uncovered (0001) face of ruthenium, band of the Si-F stretch of F bonded to Si (the higher in wavenumber of 2 such; one mode per cell) at the reacting site before the step F* + SiF3* → SiF4 (earlier: SiF4 dissociates at its bond to F), supercell cross-section 1.0 nm²
functional: r²SCAN+rVV10
remark: such values missed their lab check in r2SCAN+rVV10
harm. freq.: 912 cm⁻¹